Computed values

Au1 Ba1 Ge2(001) (Cmcm, orthorhombic), 8.9 Å thin film by DFT-r2SCAN => surface energy per unit area 0.71 J/m²
Ni7 Zn1 (Fm-3m, cubic), substitutional platinum impurity at the nickel site (next to 12 Ni), 1 in every 28 substituted by DFT-r2SCAN (remark: doubtful) => M_tot per cell 16.29 Bohr magnetons
Hg2 Se3 Te1 Zn2 (P-4m2, tetragonal), neutral zinc antisite on the selenium site (next to 4 Zn), calculated in a cell of 32 atoms by DFT-PBEsol (remark: doubtful: the moment doesn't fit the electron count, so bands are partly filled on this k-mesh) => M_tot per cell 0.867 Bohr magnetons, highest spin magnetic moment among all atomic sites 0.099 Bohr magnetons
I1 N1 Th1 (P4/nmm, tetragonal), 2D form, 3 ML by r²SCAN+D3(BJ) => mean NN distance 2.737 Å, geometric thickness (center to center of the outermost atoms) 24.88 Å, average spacing between adjacent layers 9.309 Å